Calculated properties

1. BaTiRuO6 [P-31m, no. 162]: optPBE-vdW (remark: doubtful: it includes the strain energy of another functional's geometry) ΔE relative to the P312 configuration 56.95 meV atom⁻¹
2. BaPtBiO6 [P-31c]: GGA-PBEsol ΔE relative to the P312 configuration -0.873 meV atom⁻¹